DFT results

| crystal | symmetry | theory | long-wavelength refractive index | optical permittivity ε$_{opt}$ | real part of the complex refractive index at 589 nm | optical birefringence (λ → ∞) | birefringence at a wavelength of 589 nm | direct absorption edge (α = 1 μm⁻¹) [eV] |
|---|---|---|---|---|---|---|---|---|
| Cr2Ti3Sn(PO4)6 | P1 | r2SCAN+U shifted to the HSE06 gap | 1.82 | 3.31 | 1.78 | 0.175 | 0.128 | 1.59 |